CuAgAu4 (#12) by r²SCAN => ρλ product along the least favorable axis 10.9 ×10⁻¹⁶ Ω m²
Sr3P2O2S6 (#164) by HSE06 => calculated E_g^dir 2.83 eV, calculated band gap with SOC 2.83 eV
Th2AmO6 (#164) by r²SCAN => m_n* parallel to the (001) plane 11 m0
Pd4Cu2Au3 (C2/m) by r²SCAN => unscreened Drude plasma frequency ħω_p 5.70 eV, minimum unscreened plasma energy over polarizations 4.97 eV, Q_LSP (−ε′/ε″) at 633 nm 0.56, solar absorptivity of the opaque material 33 %, fraction of daylight transmitted by a 10-nm-thick film 28 %, spectral extent of optical hyperbolicity 0.00 eV
LaAu2O4 (#15) by r²SCAN => bulk modulus K 143 GPa
Y2CuGa (#123) by r²SCAN => real part of the dielectric function at 633 nm -2.5, imaginary part of the dielectric function at 633 nm 19
Sr4Rh (#64) by r²SCAN+rVV10 => spectral extent of optical hyperbolicity 0.00 eV, absorptive part ε_2 of the interband dielectric function averaged from 800 to 2500 nm 28
LaMg2Pd2Ga2 (R-3m) by r²SCAN => interband contribution to ε_2 at 3 eV 10, interband contribution to ε_2 at 5 eV 6.6